[r2SCAN] Eu2Cu(SO4)2(TeO3)2 (P-1), (010) surface, ending in O over O and EuSO2Te: isotropic surface stress f (tensile positive) = 0.0 N/m
[r2SCAN] HgCu2SiSe3S (Cm), (110) slab, terminated by a half-occupied layer of Hg over Se, from the bulk band edges: ionization energy = 4.74 eV
[r2SCAN] Y0.75Sc0.25VO4 (I41/a), substitutionally disordered alloy: mean nearest-neighbour Y–O distance = 2.36 angstrom, mean nearest-neighbour Sc–O distance = 2.27 angstrom
[r2SCAN] Ti3B4 (Immm), (011) slab, terminated by a half-occupied layer of Ti over Ti and B: vertical relaxation of surface titanium (negative towards the centre of the slab) = -0.17 angstrom
[r2SCAN] Fe0.25Ti0.75Pt3 (Pm-3m), substitutionally disordered alloy: volume per atom = 15.0 Å3/atom
[r2SCAN] La2SrO4 (Fd-3m), (100) slab, terminated by a half-occupied layer of Sr over 2 O, from the bulk band edges: E_vac − E_CBM = 0.49 eV
[r2SCAN] GaMnRh2 (Fm-3m), (100) slab, terminated by 2 Rh over MnGa: work function = 4.21 eV
[r2SCAN with HSE06 band edges] MgB2C2 (Cmce), B vacancy, site 8f at 0 0.09 0.22 (remark: further charges may be stable): ZPL of the conduction-band-to-defect transition (initial charge state 0) = 0.95 eV, reorganisation energy λ for electron capture by a centre of charge 0 = 0.35 eV, mean phonon energy E_ph for capture of an electron by the 0 charge state = 73 meV, Huang–Rhys factor S (lower bound, electron capture, q = 0) = 4.7, classical electron capture barrier ΔE_b (initial charge 0) = 0.26 eV, free-to-bound emission peak (radiative electron capture, initial q = 0) = 0.60 eV
[r2SCAN+rVV10] Ti3Te2Se2 (C2/m), substitutionally disordered alloy: ΔE_mix = 25.2 meV per atom, interaction parameter of mixing Ω_mix = 0.176 eV per shared site, total spin moment per atom = 0.11 Bohr magnetons per atom, density = 5.93 g/cm³, relative volume deviation from Vegard's law = 0.6 %
[HSE06] Ca5SeS4 (C2/m), Cl on the S site (Cl_S), 4i Wyckoff site with reduced coordinates (0.4, 0, 0.1): donor level (+/0) above E_v = 3.18 eV, donor level (+/0) below E_c = 0.05 eV
[r2SCAN] plutonium hexaboride (Pm-3m), (111) slab, terminated by 3 B over Pu: work function = 4.25 eV
[r2SCAN+rVV10] Cd5TeS4 (I-4m2), (1110) slab, terminated by Cd5TeS4 over Cd5TeS4, from the bulk band edges: E_vac − E_CBM = 4.78 eV
[r2SCAN with HSE06 band edges] edgarbaileyite (Hg6Si2O7), O monovacancy (V_O), 4i Wyckoff site with reduced coordinates (0.19, 0, 0.88) (remark: further charges may be stable): transition level (2+/0) above E_v = 0.79 eV, transition level (2+/0) below E_c = 1.57 eV, transition level (0/2-) above E_v = 2.17 eV, transition level (0/2-) below E_c = 0.19 eV
[HSE06] CuMgAs (P4/nmm), (100) slab, terminated by a half-occupied layer of CuMgAs over CuMgAs, from the bulk band edges: E_vac − E_CBM = 3.84 eV
[r2SCAN+rVV10 with HSE06 band edges] C32H22F10N2O6 (P-1), O monovacancy (V_O), 2i site, fractional coordinates 0.23, 0.3, 0.81, in equilibrium with the competing phases the host would decompose into: formation energy with the Fermi level at midgap = 0.86 eV
[r2SCAN with HSE06 band edges] Ag2BeSiSe4 (I-4), Si on Be's site: ZPL of the conduction-band-to-defect transition (initial charge state +1) = 1.54 eV, reorganisation energy λ for electron capture by a centre of charge +1 = 1.22 eV
[RPA+ on r2SCAN's orbitals] HfO2, Ni migration by the interstitial mechanism, monoclinic, charge 0 (remark: this method missed its lab check): E_mig (within the (1 0 0) plane) = 2.04 eV
[r2SCAN with HSE06 band edges] Sr4Nb2O9 (P63/m), Li on Sr's site, site 4f at 1/3 2/3 0.14 (remark: further charges may be stable): transition level (+/-) above E_v = 1.17 eV, transition level (+/-) below E_c = 4.25 eV
[r2SCAN] PdSn3 (Cmce), (001) surface, ending in half a plane of Pd over 3 Sn: surface energy per unit area = 0.73 J/m^2
[r2SCAN+rVV10] ZrGa2PbCl8 (P2/m): volume per atom = 29.6 Å3/atom
[r2SCAN with HSE06 band edges] α-aluminium oxide, La on the Al site (La_Al): PL band width W(300 K) for electron capture by the +1 state = 0.89 eV
[HSE06] hafnium titanate (P-1), native Hf interstitial (Hf_i): transition level (4+/3+) above E_v = 3.11 eV, transition level (4+/3+) below E_c = 1.84 eV, triple donor level (3+/2+) above E_v = 4.32 eV, triple donor level (3+/2+) below E_c = 0.63 eV
[r2SCAN] zircon-type yttrium orthophosphate, (100) slab, terminated by O over YPO2, from the bulk band edges: ionization energy = 7.94 eV
[r2SCAN] RuSnS (P21/c), (001) slab, terminated by Sn over S: vertical relaxation of surface tin (negative towards the centre of the slab) = -0.35 angstrom